First-principles data

When NbCo$_3$Ge$_2$ (#123) is calculated with WC, the magnetic moment is 0.19 μB/atom.

We ran DFT (r2SCAN) on Na2AlNiO4 (P2/m) (at 2 GPa) (remark: not the ground state) and found that its magnetic moment is 0.00 μB/atom.

When Sb4MnSe8 (R-3m) (+1.6% biaxial strain in the (0001) plane) is calculated with DFT (r2SCAN), the magnetic moment is 0.31 μB/atom.

When CoPtMn$_2$ (#119) is calculated with DFT (r2SCAN), the magnetic moment is 2.52 μB/atom.

When Sr$_3$MnN$_3$ (#63) is calculated with hybrid DFT (HSE06), the magnetic moment is 0.00 μB/atom.

When TiPt$_2$CoGe$_2$ (#187) is calculated with DFT (r2SCAN), the magnetic moment is 0.37 μB/atom.

We ran DFT (r2SCAN) on SmSF (#129) (at 4 GPa) and found that its magnetic moment is 1.67 μB/atom.

We ran DFT (r2SCAN) on Ni$_8$PdAu$_3$ (#187) (remark: doubtful: two programs disagree under PBEsol) and found that its magnetic moment is 0.51 μB/atom.

We ran DFT-PBEsol on Co3CuInBi (P3m1) and found that its magnetic moment is 0.21 μB/atom.

We ran N12 on MgV$_2$O$_4$ (#141) (at 10 GPa) and found that its magnetic moment is 0.00 μB/atom.

We ran MS-B86bl on FeNi$_5$ (#189) (on the lattice of PdNi5) and found that its magnetic moment is 1.06 μB/atom.

We ran DFT (r2SCAN) on Ce$_2$AgAuSn$_2$ (#156) (on the lattice of Ce2AgAuGe2) (remark: doubtful: the cell isn't fully relaxed) and found that its magnetic moment is 0.34 μB/atom.

We ran hybrid DFT (HSE06) on Cu$_2$NiO$_2$ (#15) (spins parallel) and found that its magnetic moment is 0.40 μB/atom.

We ran DFT-PBEsol on BaCaMn$_4$Sb$_4$ (#6) (on the lattice of BaCaMn4Bi4) and found that its magnetic moment is 1.38 μB/atom.

When Cu$_2$MoCl$_6$ (#148) (-0.75% biaxial strain in the (0001) plane) is calculated with HSE06+D3(BJ), the magnetic moment is 0.22 μB/atom.

We ran MS1 on Gd2Si2O7 (C2/m) and found that its magnetic moment is 1.27 μB/atom.

We ran HISS on HfZr3Co4Pt4In4 (P-43m) (spins parallel) and found that its magnetic moment is 0.50 μB/atom.

We ran SOGGA on PtCo$_3$B$_2$ (#42) and found that its magnetic moment is 0.54 μB/atom.

When MnReB$_8$ (#10) is calculated with WC, the magnetic moment is 0.06 μB/atom.

When MnFe$_3$Co$_3$Pt (#99) (-3% biaxial strain in the (001) plane, other dimensions held) is calculated with DFT-PBEsol (remark: not the ground state), the magnetic moment is 1.73 μB/atom.

When V$_2$MoS$_4$Se$_2$ (#156) is calculated with hybrid DFT (HSE06), the magnetic moment is 0.23 μB/atom.

We ran SCAN on VPt4Ge3 (I4/mmm) and found that its magnetic moment is 0.26 μB/atom.

We ran DFT (LDA) on C$_6$H$_{18}$Cr$_2$N$_{12}$ (#148) (at 1 GPa) and found that its magnetic moment is 0.16 μB/atom.

When RuPt$_2$AgCu$_4$ (#166) (+1.5% biaxial strain in the (11-20) plane) is calculated with TM, the magnetic moment is 0.27 μB/atom.

We ran rVV10 on Co$_5$GaAs (#123) and found that its magnetic moment is 0.65 μB/atom.

We ran DFT (r2SCAN) on Co$_5$Ni$_3$Pt$_2$ (#38) and found that its magnetic moment is 1.27 μB/atom.

We ran optB88-vdW on Y$_4$FeRuCo$_2$ (#6) and found that its magnetic moment is 0.23 μB/atom.

When BaGd2Se3 (P-3m1) (on the lattice of BaLa2Se3) is calculated with DFT (r2SCAN), the magnetic moment is 2.39 μB/atom.

When HfZrVTe6 (R3) is calculated with MGGAC, the magnetic moment is 0.19 μB/atom.

When V$_2$Ti$_2$S$_5$Se$_3$ (#6) (on the lattice of V2Sn2S5Se3) is calculated with rev-vdW-DF2, the magnetic moment is 0.18 μB/atom.

When Rh$_2$CoGe (#139) (on the lattice of Rh2CoSn) is calculated with hybrid DFT (HSE06), the magnetic moment is 0.61 μB/atom.

When CsK2MnSe4 (I-42m) (spins parallel) is calculated with hybrid DFT (HSE06), the magnetic moment is 0.25 μB/atom.